Computed values

We ran r2SCAN on Sc5AsS4 in No. 71 and found that its bulk modulus is 102 GPa.